Computed values

beta-Si3N4 (space group P63/m), P on Si's site, charge -2, spin 1/2, about C1 symmetry, nucleus: N with 2 Si at 1.73 Å and 1 P at 1.76 Å, 1.76 Å from the atom with the most spin; PBEsol on HSE06 geometries (remark: this charge is never the stable one); a$_{iso}$(¹⁴N) -0.31 MHz; ¹⁴N anisotropic hyperfine constant b (A∥ = a + 2b) 2.50 MHz; ¹⁴N nuclear quadrupole coupling constant -2.70 MHz; net spin within the atom's Voronoi cell 0.058 electrons
GaN, interstitial Co atom (Co$_{\mathrm{i}}$), charge +2, spin 3/2, about C3v symmetry, nucleus: N with 4 Ga at 1.98 to 2.00 Å, 2.41 Å from the atom with the most spin, mean of 3 alike; r2SCAN on HSE06 geometries (remark: in a test radical the isotropic part was over 25% off the all-electron value); a$_{iso}$(¹⁴N) 5.53 MHz; ¹⁴N anisotropic hyperfine constant b (A∥ = a + 2b) 1.27 MHz
orthorhombic Si$_{2}$N$_{2}$O (space group #36), vacancy–vacancy defect pair (V$_{\mathrm{O}}$–V$_{\mathrm{O}}$), charge +1, spin 1/2, about Cs symmetry, nucleus: N with 3 Si at 1.69 to 1.75 Å, 1.69 Å from the atom with the most spin, mean of 2 alike; r2SCAN on HSE06 geometries (remark: this charge is never the stable one; in a test radical the isotropic part was over 25% off the all-electron value); a$_{iso}$(¹⁴N) 13.6 MHz; ¹⁴N anisotropic hyperfine constant b (A∥ = a + 2b) 3.00 MHz
4H-SiC (space group P63mc), F on C's site next to interstitial N, 4H polytype, charge +1, spin 1/2, on the hexagonal site of C, about Cs symmetry, nucleus: N with 3 Si at 1.78 to 1.86 Å and 1 F at 1.96 Å, part of the defect and with the most spin; PBEsol on HSE06 geometries (remark: a lower, rearranged state exists); a$_{iso}$(¹⁴N) 21.5 MHz; ¹⁴N anisotropic hyperfine constant b (A∥ = a + 2b) 28.5 MHz; ¹⁴N nuclear quadrupole coupling constant 1.28 MHz; net spin within the atom's Voronoi cell 0.538 electrons
AlN, vacancy–O defect pair (V$_{\mathrm{Al}}$–O$_{\mathrm{N}}$), charge -1, spin 1/2, about C1 symmetry, nucleus: N with 3 Al at 1.86 to 1.88 Å, with the most spin; r2SCAN on HSE06 geometries (remark: in a test radical the isotropic part was over 25% off the all-electron value); a$_{iso}$(¹⁴N) 48.7 MHz; ¹⁴N anisotropic hyperfine constant b (A∥ = a + 2b) 34.3 MHz
β-Ga$_{2}$O$_{3}$ (space group #12), N–F defect pair (N$_{\mathrm{O}}$–F$_{\mathrm{O}}$), charge +1, spin 1/2, on the O site with 3 Ga at a mean 1.91 Å and the O site with 3 Ga at a mean 1.87 Å, about C1 symmetry, nucleus: N with 3 Ga at 1.89 to 1.93 Å, part of the defect and with the most spin; HSE06; a$_{iso}$(¹⁴N) 34.1 MHz; ¹⁴N anisotropic hyperfine constant b (A∥ = a + 2b) 41.6 MHz; ¹⁴N nuclear quadrupole coupling constant 4.15 MHz; quadrupole asymmetry parameter 0.17; net spin within the atom's Voronoi cell 0.887 electrons; s contribution to the site's PAW-sphere spin magnetisation 0.023 electrons
monoclinic ZnGaInO$_{4}$ (space group #10), N–Li defect pair (N$_{\mathrm{O}}$–Li$_{\mathrm{Zn}}$), Ga and Zn ordered in rows, charge -1, spin 1/2, on the O site with 2 Ga and 2 Zn at a mean 2.03 Å, about Cs symmetry, nucleus: N with 2 Ga at 1.90 Å and 1 Zn at 1.96 Å, part of the defect and with the most spin; DD-PBE0 on HSE06 geometries; a$_{iso}$(¹⁴N) 33.2 MHz; ¹⁴N anisotropic hyperfine constant b (A∥ = a + 2b) 40.8 MHz; ¹⁴N nuclear quadrupole coupling constant 4.36 MHz; net spin within the atom's Voronoi cell 0.881 electrons
α-quartz SiO$_{2}$ (space group #154), Sn–N defect pair (Sn$_{\mathrm{Si}}$–N$_{\mathrm{O}}$), charge 0, spin 1/2, about C1 symmetry, nucleus: N with 1 Si at 1.71 Å and 1 Sn at 1.99 Å, part of the defect and with the most spin; PBEsol on HSE06 geometries; a$_{iso}$(¹⁴N) 16.2 MHz; ¹⁴N anisotropic hyperfine constant b (A∥ = a + 2b) 37.9 MHz; ¹⁴N nuclear quadrupole coupling constant 4.57 MHz; net spin within the atom's Voronoi cell 0.861 electrons